1. rutile (100) TiO2/GeO2 SL, alternating layers 5 and 1 cation planes thick, mechanically free: r2SCAN+rVV10 (remark: not checked against measurements) E_form from 0.833 rutile-type TiO2 + 0.167 rutile-type GeO2 7.9 meV per formula unit